Simulation summary

- monoclinic InGa$_5$N$_5$As (Cm), Ga-site Zn (Zn$_\text{Ga}$) (site 2 of 5), 1 in 15: GGA-PBEsol (remark: doubtful) substitution energy 0.28 eV
- YRh3B2 (P6/mmm), S substituting for B, 1 in 12: HSE06 hybrid DFT substitution energy -0.09 eV
- La2Pd4ZnAl3 (C222), Tl substituting for Al (4-fold site), 1 in 9: rev-vdW-DF2 (remark: doubtful: it includes the strain energy of another functional's geometry) substitution energy 0.94 eV
- Cd5S3Te2 (Cm), P substituting for S (site 3 of 3), 1 in 9: GGA-PBEsol substitution energy 2.00 eV
- cubic Cr$_3$Ir (Pm$\bar{3}$n), Ir-site Mo (Mo$_\text{Ir}$), 1 in 8: GGA-PBEsol substitution energy 0.88 eV
- YGe (Pnma), Sb substituting for Ge, 1 in 16: HSE06 hybrid DFT (remark: doubtful: it includes the strain energy of another functional's geometry) substitution energy 0.11 eV
- CsBe2I5 (C2), Br substituting for I (site 1 of 3), 1 in 20: PET-OMat-S (machine-learned potential) substitution energy -0.64 eV
- beta-Al$_2$TiO$_5$ (Cmcm), Ti-site W (W$_\text{Ti}$), 1 in 6: HSE06 hybrid DFT (remark: doubtful: it includes the strain energy of another functional's geometry) substitution energy 5.28 eV